Computed values

crystal; symmetry; system; functional; result
Au2AgZn; Pm; -; HSE06; volume 16.9 Å³ per atom
monoclinic Ge3P2As; C2/m; -; PET-OMAD-S (machine-learned potential); lowest optical phonon at the zone centre (negative if imaginary) 56.94 cm⁻¹
orthorhombic TiPS; Immm; -; PET-OMat-S (machine-learned potential); formation energy -1.00 eV per atom
monoclinic K2PbSeTe; P2_1/m; -; rev-vdW-DF2; hole mass (harmonic mean over directions) 0.666 m_e
orthorhombic NbTa3Ru2; Amm2; -; SevenNet-l3i5 (machine-learned potential); bulk modulus 215 GPa
BaY2ZnSe5; I4/mcm; -; HSE06; "density 5.663 g/cm³; mean distance to the nearest neighbour 2.693 Å; lattice constant a 8.022 Å; lattice constant c 14.13 Å; mean distance from the Y site to its 8 nearest neighbours 3.006 Å"
tetragonal Ba2SrAg; P4/mmm; -; PBEsol; "lowest optical phonon at the zone centre (negative if imaginary) 47.26 cm⁻¹; resistivity from phonons at 300 K (in the basal plane) 38.45 μΩ cm; resistivity from phonons at 300 K (along c) 66.59 μΩ cm; electron-phonon coupling constant λ 0.253; electrons' mean free path at 300 K 5.989 nm"
tetragonal Hg4S3Se; I4/mmm; -; r2SCAN; calculated band gap 0.00 eV
rhombohedral Pd3Te2; R32; -; HSE06; density of states within about 0.2 eV of the Fermi level 0.278 states/eV per atom
rhombohedral Rb2KAu3Bi2; R-3m; -; LDA; mean electron effective mass 0.23 electron masses
cubic BaPt4Zn; F-43m; -; r2SCAN; "density 14.21 g/cm³; mean distance to the nearest neighbour 2.871 Å; lattice constant a 7.716 Å; mean distance from the Zn site to its 16 nearest neighbours 3.233 Å"
alpha′-Ag3In; -; +1% [111] uniaxial strain, lateral dimensions fixed; r2SCAN; "mean distance to the nearest neighbour 2.962 Å; shortest distance from Ag to its first shell of neighbours 2.962 Å; longest distance from Ag to its first shell of neighbours 2.981 Å"